With r²SCAN+rVV10, we obtain for the etch step (*O)3Si(OH) + H2O(g) → (*O)2Si(OH)2 + *OH (H2O breaking the Si-O back bond) on TMS-functionalized amorphous SiO2 with 2.1 O-TMS groups/nm² and 2.1 OH groups/nm² (initial d(Si-O) = 1.60, 1.61, 1.62, 1.65 Å at the reacting Si, 1.65 Å bond broken, cell area 1.45 nm²) (remark: one patch of a glass that a learned potential made; one site of one small amorphous model) a length of the new Si-O bond in the product of 1.62 Å and a length of the new O-H bond in the product of 0.98 Å.

With r²SCAN+rVV10, we obtain for the etch step (*Si)2(*SiH)Si(OH) + H2O(g) → (*Si)2Si(OH)2 + *SiH2 (H2O breaking the Si-Si dimer bond) on Si(100)-(2×1) passivated with one H per dimer atom (two per dimer) (1.18 nm² supercell) a length of the new Si-O bond in the product of 1.65 Å and a length of the new Si-H bond in the product of 1.48 Å.

Calculations on the reaction O-H* + SiPh(OMe)3 → O-SiPh(OMe)2* + MeOH (first ligand exchange) on hydroxylated α-Al2O3(0001), with 15.3 bridging OH per nm² (1.37 nm² cell) with r²SCAN+rVV10 yield a length of the new Si-O bond in the product of 1.61 Å.

Calculations on the etch step (*N)2(*NH)Si(CH3) + H2O(g) → (*N)2Si(CH3)(OH)···*NH2 (H2O adding across the Si-N back bond (to *NH)) on β-Si3N4(0001) with 6.0 NH2 and 6.0 NH per nm² (1.50 nm² cell) with r²SCAN+rVV10 yield a length of the new Si-O bond in the product of 1.77 Å and a length of the new N-H bond in the product of 1.03 Å.

Calculations on the reaction O-H* + SiCl4 → O-SiCl3* + HCl (first ligand exchange) on hydroxylated m-HfO2(-111) with 2.3 terminal and 2.3 bridging OH groups per nm² (1.31 nm² supercell) with r²SCAN+rVV10 yield a length of the new Si-O bond in the product of 1.80 Å.

Calculations on the reaction O-H* + SiH(NMe2)3 → O-SiH(NMe2)2* + HNMe2 (first ligand exchange) on hydroxylated wurtzite ZnO(0001) surface with a bridging OH density of 5.6 nm⁻² (1.08 nm² supercell) with r²SCAN+rVV10 (remark: the polar slab has an unscreened field) yield a length of the new Si-O bond in the product of 1.66 Å.